DFT results

According to PBEsol on r2SCAN+rVV10 geometries, perovskite BaZrO3 with 1 Bi for Ba and 1 K for Ba in 8 formula units (lowest arrangement found, stress-free, space group Pm, pseudocubic axes a ≤ b ≤ c) (remark: not checked against measurements) has a mean Born effective charge Z*_aa of O of -2.95 e, an average Born dynamical charge of O along b of -2.87 e and a mean Z*_cc(O) of -2.89 e.